Calculated properties

La₂Co₂AlAs (space group P4mm), +1.5% biaxial strain parallel to (001); PBE; magnetic moment 0.18 μB/atom
MgCuAl₄O₈ (space group F-43m); PBE; magnetic moment 0.07 μB/atom
WTiV₂O₈ (space group C2/m), +1.5% axial strain in the [100] direction; PBE; magnetic moment 0.31 μB/atom
ZrVSe₃Te, atomically thin sheet; PBE; magnetic moment 0.21 μB/atom
Na₂CuF₄ (space group P2₁/c), +3% axial strain in the [010] direction; SCAN; magnetic moment 0.14 μB/atom
NaY₂FeO₆ (space group R-3), -1.5% axial strain in the [0001] direction; r2SCAN; magnetic moment 0.30 μB/atom
NiBrI (space group R3m), +3% biaxial strain parallel to (0001); PBE; magnetic moment 0.00 μB/atom
ilmenite-type MnSnO₃, 9 GPa; PBEsol+U; magnetic moment 0.00 μB/atom
Co₃Fe (space group P-3m1), at the lattice parameters of Co₃Al; PBE; magnetic moment 1.86 μB/atom
RuCo (space group P3m1), +1.6% axial strain in the [0001] direction; PBEsol; magnetic moment 0.59 μB/atom
CuCrS₂ (space group R3m); r2SCAN; magnetic moment 0.75 μB/atom
Ba₂TiRuO₆ (space group P4/mmm); PBE; magnetic moment 0.07 μB/atom
VCr₂O₆ (space group P-42₁m); PBE; magnetic moment 0.56 μB/atom
NiO (space group R-3m), +1.2% axial strain in the [0001] direction; PBEsol; magnetic moment 0.00 μB/atom
Cu₂CdSnO₄ (space group P-3m1), +1% biaxial strain parallel to (10-10); PBEsol (remark: doubtful); magnetic moment 0.07 μB/atom
Mn₄O₃S₃ (space group R32), +1.5% biaxial strain parallel to (0001); HSEsol; magnetic moment 0.00 μB/atom
FeCoMn4O8 (space group F-43m); PBE+U; magnetic moment 0.64 μB/atom
Cs₂V₄O₉ (space group P4₂/m); PBE+U; magnetic moment 0.27 μB/atom
Fe₅CoPtNi (space group P4/mmm); PBEsol; magnetic moment 1.91 μB/atom
Fe₂PtNi (space group Cmmm); r2SCAN; magnetic moment 1.76 μB/atom
V₃S₄Se₂ (space group P-3m1); PBE+D3(BJ); magnetic moment 0.15 μB/atom
Zr₄Cr₂C₃N₃ (space group P4mm), magnetic ordering: ferromagnetic; LDA (remark: doubtful: the run may have ended in a false, metastable or unconverged electronic or spin state); magnetic moment 0.00 μB/atom
FeOCl, atomically thin sheet; PBEsol (remark: not the ground state; doubtful); magnetic moment 1.31 μB/atom
Fe₅CuSe₆ (space group R-3); PW91; magnetic moment 0.84 μB/atom
NiI₂ (space group C2/m); r2SCAN+rVV10; magnetic moment 0.00 μB/atom
NbMoO₅ (space group Amm2), 8 GPa; rev-vdW-DF2; magnetic moment 0.08 μB/atom
BiRuLa₂O₆ (space group R3), 10 GPa; SCAN; magnetic moment 0.10 μB/atom
Mn₂P₂S₃Se₃ (space group R3), +3% biaxial strain parallel to (0001); rev-vdW-DF2; magnetic moment 0.00 μB/atom
FeB (space group Pnma), -1% biaxial strain parallel to (001); PBEsol; magnetic moment 0.55 μB/atom [measured: unstrained FeB (Pnma): saturation moment per atom 0.56 μB (extrapolated to 0 K)]
SrGdMn₂O₅ (space group I4/mmm); PBE+U; magnetic moment 0.22 μB/atom
NiCl₂ (space group C2/m); LDA (remark: not the ground state); magnetic moment 0.00 μB/atom
PbSrRu₂O₆ (space group Imm2); r2SCAN; magnetic moment 0.40 μB/atom